Calculated properties

V_O near the Al2SiO5/GaN(0001) interface, 4.8 Å into the amorphous Al2SiO5 from interface 2, the N face, (000-1), of GaN against Al2SiO5, at a site bonded to 3 Al | TASK (remark: one site in one model; includes a wider rearrangement of the stack; not converged with the cell's size; a lower structure may be missing; the same calculation in HSE06 missed its lab check) | effective correlation energy U for defect charge q = +1: -2.41 eV
non-crystalline Zr2Al2O7, reaction Zr-O + HBr → Zr-Br + H-O of one molecule with one Zr-O bond, at one 2.19 Å bond picked as typical, with the attacked Zr bonded to 7 O, and the leaving O to 1 Al and 3 Zr at angles of 101°, 105° and 114° to the bond, with the molecule beside it, before it reacts | r²SCAN+rVV10 (remark: a learned potential made the glass; other bonds change too) | distance of the departing oxygen atom from the attacked zirconium atom: 2.16 Å | internuclear distance r between the attacked zirconium and the bromine of the attacking molecule: 2.87 Å | distance between the Br of the molecule and the transferred H: 1.48 Å | distance between the leaving O and the transferred H: 2.82 Å
amorphous In-Ga-Zn-O (In:Ga:Zn = 1:1:2), metal with a share of the trapped electrons at interstitial H (charge -1; with two electrons trapped on metals) | r²SCAN ΔSCF (remark: not checked against measurements; a learned potential made the glass; without the cell's charged background, about 0.2 eV higher per unit of positive charge; most sites may ionize in a larger cell; some sites aren't minima in HSE06; most sites include a lasting rearrangement of the glass; most sites are probably less stable than at charge +1) | ΔEB(In 3d) relative to the In average in the defect-free film (mean of 29 sites where the atom is In): -0.51 eV | In 3d binding energy minus its mean value in the defect-free film (minimum over 29 In sites): -1.18 eV | In 3d binding energy minus its mean over In atoms in the defect-free film, highest of 29 sites where the atom in question is In: 0.01 eV | In 3d XPS binding-energy shift from the element's average in the defect-free film (mean over the 9 sites 3-fold coordinated by O): -0.41 eV | In 3d XPS binding-energy shift from the element's average in the defect-free film (mean over the 14 sites 4-fold coordinated by O): -0.51 eV | In 3d XPS binding-energy shift from the element's average in the defect-free film (mean over the 5 sites 5-fold coordinated by O): -0.63 eV
pristine (101) facet of anatase TiO2, surface Ti atom (bonded to 5 O, and to Cl of the adsorbate; 0.8 Å below the adsorbate-free surface's top heavy atom) beside intact adsorbed Si2Cl6, coverage 0.86 per nm² | r²SCAN ΔSCF on r²SCAN+rVV10 geometries (remark: its lab check passed, but had no case like this; at best metastable, as a reacted form is lower; less sure for a transition metal in a compound) | ΔBE(Ti 2p3/2) vs. the substrate peak: -0.13 eV | initial-state contribution to the Ti 2p3/2 core-level shift relative to the substrate peak: -0.29 eV | relaxation contribution to the Ti 2p3/2 chemical shift with respect to the substrate peak: 0.16 eV
zirconium boride (No. 191), migration of the Sn interstitial | PBEsol on r²SCAN geometries (remark: not checked against measurements) | relative energy of the true interstitial configuration, referenced to the most stable configuration with the atom on a host site: 4.39 eV
dissociation of adsorbed CFO into adsorbed CF and O on O-precovered Ru(0001) (9.8 O atoms per nm²), 1.02 nm² cell | r²SCAN+rVV10//rev-vdW-DF2 (remark: not checked against measurements) | ΔrE for separately adsorbed species: 0.09 eV
short-circuited VN(111)/Pca2_1-Hf0.5Zr0.5O2(001)/VN(111) heterostructure with each electrode terminated by its V plane, 8 cation planes thick, ordered alloy, rock-salt VN strained to fit the film, abrupt single-domain model, polarization counted from cubic fluorite | LDA on r²SCAN+rVV10 geometries (remark: not checked against measurements) | out-of-plane internal field E_int in the film (positive if parallel to the polarization): 2.7 MV/cm
amorphous sp²-bonded BN, reaction B-N + H2S → B-SH + H-N of one molecule with one B-N bond, at one 1.41 Å bond picked for a low transition state, with the attacked B bonded to 3 N, and the leaving N to 3 B at angles of 112° and 123° to the bond | r²SCAN on r²SCAN+rVV10 geometries (remark: the same calculation in r2SCAN+rVV10 missed its lab check on reaction energies; the glass is a bond-switching model; other bonds change too; the attacked bond doesn't fully break) | ΔrE relative to the infinitely separated molecule and glass, negative if exoergic: 0.57 eV
Si(111) surface with every top-layer atom capped by a single Cl, recoil ejection of Si from the surface, kick along the outward normal to the Si atom, which has 4 Si-Si bonds to the surface and lies 2.83 Å below the highest atom, 1.15 nm² cell at 0 K | r²SCAN+rVV10 on r²SCAN geometries (remark: the same calculation in r2SCAN missed its lab check on differences between elements' cohesive energies) | vertical dissociation energy for removing a neutral silicon atom at fixed geometry: 9.10 eV
OH-terminated α-cristobalite SiO2(101) with 4.9 OH nm⁻² as single silanols, reaction O-H* + SnCl4 → O-SnCl3* + HCl (first ligand exchange), 1.63 nm² cell | transition-state theory on HSE06-D3(BJ)//r²SCAN+rVV10 with a CCSD(T) cluster correction (remark: r2SCAN+rVV10 missed its lab check on barriers) | log10 of the rate constant (s⁻¹) for reaction from the adsorbed state at 300 °C: 4.4 | log10 of the rate constant (s⁻¹) for reaction from the adsorbed state at 400 °C: 5.5
gaseous RuCpMe(CO)2, name: dicarbonyl(cyclopentadienyl)(methyl)ruthenium | binary-encounter-Bethe (BEB) theory on G0W0 levels//ωB97X-D3(BJ) (remark: not checked against measurements) | total electron-impact ionization cross section at 10 eV: 0.659 Å² | total electron-impact ionization cross section at 12 eV: 2.06 Å² | total electron-impact ionization cross section at 15 eV: 4.59 Å² | total electron-impact ionization cross section at 20 eV: 10.2 Å² | total electron-impact ionization cross section at 30 eV: 18.6 Å² | total electron-impact ionization cross section at 50 eV: 25.6 Å²
Cl loss from WCl5* to give WCl4* and Cl* on the Si-terminated (112) facet of tetragonal-phase WSi2 already carrying 18.5 W adatoms per nm², 1.24 nm² cell | r²SCAN+rVV10//rev-vdW-DF2 (remark: the same calculation in rev-vdW-DF2 missed its lab check on clean surfaces' barriers; the layer is metastable; the saddle is mainly another motion than the bond's breaking; further bonds break past the saddle) | saddle-point energy with respect to the gaseous reactant: -8.79 eV | TS energy shift, covered minus clean surface, gas-referenced: -5.66 eV